ωB97M-V//ωB97X-D3(BJ) run on the gas-phase dissociative electron attachment e⁻ + AlH2(nBu) → AlH(nBu) + H⁻ (remark: not checked against measurements) finished: thermochemical threshold energy at 0 K = 2.93 eV
PBE0-D3(BJ)//ωB97X-D3(BJ) run on the gas-phase dissociative electron attachment e⁻ + LaCl2(OiPr) → LaCl(OiPr) + Cl⁻ (remark: not checked against measurements) finished: thermochemical threshold energy at 0 K = 1.68 eV
r2SCAN-D4//ωB97X-D3(BJ) run on gas-phase DEA reaction C2F5I + e⁻ → CF3CFI⁻ + F, parent molecule: pentafluoroiodoethane (remark: not checked against measurements) finished: thermochemical threshold energy at 0 K = 2.65 eV
PBE0-D3(BJ)//ωB97X-D3(BJ) run on gas-phase dissociative ionization e⁻ + InMe3(py) → InMe3⁺ + pyridine + 2 e⁻, py: pyridine (remark: not checked against measurements) finished: thermochemical threshold energy at 0 K = 8.60 eV
B2GP-PLYP-D3(BJ)//ωB97X-D3(BJ) run on gas-phase dissociative ionization e⁻ + SnH(vinyl) → SnH⁺ + C2H3 + 2 e⁻ (remark: not checked against measurements) finished: thermochemical threshold energy at 0 K = 10.03 eV
B2GP-PLYP-D3(BJ)//ωB97X-D3(BJ) run on gas-phase ion-pair formation e⁻ + GaMe(OH)2 → GaMe(OH)⁺ + OH⁻ + e⁻ (remark: not checked against measurements) finished: thermochemical threshold energy at 0 K = 9.43 eV
ωB97M-V//ωB97X-D3(BJ) run on the gas-phase dissociative electron attachment e⁻ + BHMeCl → BHMe⁻ + Cl (remark: not checked against measurements) finished: thermochemical threshold energy at 0 K = 5.38 eV
B2GP-PLYP-D3(BJ)//ωB97X-D3(BJ) run on gas-phase dissociative ionization e⁻ + 2-C4F8 → CF3CFCF + CF3⁺ + 2 e⁻, parent molecule: (E)-octafluoro-2-butene (remark: this method's mean absolute error is over its lab check's limit) finished: thermochemical threshold energy at 0 K = 13.41 eV
ωB97M-V//ωB97X-D3(BJ) run on GeCl⁻ + NH2 channel of dissociative attachment to GeCl(NH2) in the gas phase (remark: not checked against measurements) finished: thermochemical threshold energy at 0 K = 2.53 eV
B2GP-PLYP-D3(BJ)//ωB97X-D3(BJ) run on dissociative ionization of gaseous Sb(NH2) by electron impact yielding Sb⁺ + NH2 + 2 e⁻ (remark: not checked against measurements; a ground state's spin is unsure; an atom's spin-orbit lowering may be too small) finished: thermochemical threshold energy at 0 K = 10.93 eV
B2GP-PLYP-D3(BJ)//ωB97X-D3(BJ) run on the gas-phase dissociative electron attachment e⁻ + GeCl(NH2)2 → GeCl(NH2) + NH2⁻ (remark: not checked against measurements) finished: thermochemical threshold energy at 0 K = 0.78 eV
CCSD(T)//ωB97X-D3(BJ) run on the gas-phase dissociative electron attachment e⁻ + CoF(CO) → Co(CO) + F⁻ (remark: not checked against measurements) finished: thermochemical threshold energy at 0 K = 2.22 eV
PBE0-D3(BJ)//ωB97X-D3(BJ) run on gas-phase DEA reaction SnBrI3 + e⁻ → SnI3 + Br⁻ (remark: not checked against measurements) finished: thermochemical threshold energy at 0 K = -0.43 eV
PBE0-D3(BJ)//ωB97X-D3(BJ) run on gas-phase DEA reaction NbO(NH2)2 + e⁻ → Nb(NH2)2⁻ + O (remark: not checked against measurements) finished: thermochemical threshold energy at 0 K = 7.32 eV
PBE0-D3(BJ)//ωB97X-D3(BJ) run on gas-phase dissociative attachment of an electron to [CuF]2 (ionic fragment: CuF⁻, neutral fragment: CuF) (remark: not checked against measurements) finished: thermochemical threshold energy at 0 K = 0.52 eV
CCSD(T)//ωB97X-D3(BJ) run on the gas-phase dissociative ionization e⁻ + CF3CHO → CF3CO⁺ + H + 2 e⁻, parent molecule: trifluoroacetaldehyde finished: thermochemical threshold energy at 0 K = 12.47 eV
CCSD(T)//ωB97X-D3(BJ) run on the gas-phase dissociative electron attachment e⁻ + SiCl2(NCMe) → SiCl(NCMe)⁻ + Cl, NCMe: acetonitrile (remark: not checked against measurements) finished: thermochemical threshold energy at 0 K = 2.55 eV
PBE0-D3(BJ)//ωB97X-D3(BJ) run on gas-phase dissociative electron attachment e⁻ + SnMe2(NMe2) → SnMe(NMe2)⁻ + CH3 (remark: not checked against measurements) finished: thermochemical threshold energy at 0 K = 0.77 eV
r2SCAN-D4//ωB97X-D3(BJ) run on gas-phase DEA reaction CHClI2 + e⁻ → CClI2 + H⁻ (remark: not checked against measurements) finished: thermochemical threshold energy at 0 K = 2.96 eV
PBE0-D3(BJ)//ωB97X-D3(BJ) run on Ru(NH2)2⁻ + NH2 channel of dissociative attachment to Ru(NH2)3 in the gas phase (remark: not checked against measurements; a structure keeps a stray imaginary mode) finished: thermochemical threshold energy at 0 K = 2.27 eV
PBE0-D3(BJ)//ωB97X-D3(BJ) run on dissociative ionization of gas-phase TaCl4(NSi2H6) by electron impact to give TaCl3(NSi2H6)⁺ + Cl + 2e⁻ (remark: not checked against measurements) finished: thermochemical threshold energy at 0 K = 10.25 eV
ωB97M-V//ωB97X-D3(BJ) run on gas-phase ion-pair formation e⁻ + Zr(NH2)(NMe2)2 → Zr(NH2)(NMe2)⁺ + NMe2⁻ + e⁻ (remark: not checked against measurements) finished: thermochemical threshold energy at 0 K = 9.13 eV
B2GP-PLYP-D3(BJ)//ωB97X-D3(BJ) run on gas-phase dissociative electron attachment e⁻ + TiCpBr → TiBr⁻ + Cp (remark: not checked against measurements) finished: thermochemical threshold energy at 0 K = 3.54 eV
CCSD(T)//ωB97X-D3(BJ) run on the gas-phase dissociative electron attachment e⁻ + CF3CH=CF2 → CF3CCF2⁻ + H, parent molecule: 1,1,3,3,3-pentafluoropropene (remark: not checked against measurements) finished: thermochemical threshold energy at 0 K = 2.05 eV
B2GP-PLYP-D3(BJ)//ωB97X-D3(BJ) run on electron-induced dipolar dissociation of gaseous TiCl(NH2)2 into TiCl(NH2)⁺ and NH2⁻ (remark: not checked against measurements) finished: thermochemical threshold energy at 0 K = 10.53 eV
ωB97M-V//ωB97X-D3(BJ) run on neutral F loss channel in DEA to gaseous BF3(NH3) leaving BF2(NH3)⁻ as a loosely bound complex (remark: not checked against measurements) finished: thermochemical threshold energy at 0 K = 6.63 eV
PBE0-D3(BJ)//ωB97X-D3(BJ) run on ScH2 + H⁺ + 2e⁻ channel in the electron ionization of gas-phase ScH3 (remark: not checked against measurements) finished: thermochemical threshold energy at 0 K = 16.48 eV
B2GP-PLYP-D3(BJ)//ωB97X-D3(BJ) run on gas-phase ion-pair formation e⁻ + MoPhF5 → MoF5⁻ + Ph⁺ + e⁻ (remark: not checked against measurements) finished: thermochemical threshold energy at 0 K = 6.57 eV
CCSD(T)//ωB97X-D3(BJ) run on the gas-phase dissociative ionization e⁻ + GaH(OiPr) → GaH + OiPr⁺ (rearranged) + 2 e⁻ (remark: not checked against measurements) finished: thermochemical threshold energy at 0 K = 8.10 eV
PBE0-D3(BJ)//ωB97X-D3(BJ) run on the gas-phase dissociative electron attachment e⁻ + nPrNH2 → NH2CH2CH2 + CH3⁻, parent molecule: propylamine (remark: not checked against measurements) finished: thermochemical threshold energy at 0 K = 3.76 eV
CCSD(T)//ωB97X-D3(BJ) run on the gas-phase dissociative ionization e⁻ + BH(OEt) → B(OEt) + H⁺ + 2 e⁻ (remark: not checked against measurements) finished: thermochemical threshold energy at 0 K = 15.90 eV
PBE0-D3(BJ)//ωB97X-D3(BJ) run on the gas-phase dissociative electron attachment e⁻ + HfF2(NMe2) → HfF(NMe2) + F⁻ (remark: not checked against measurements) finished: thermochemical threshold energy at 0 K = 3.57 eV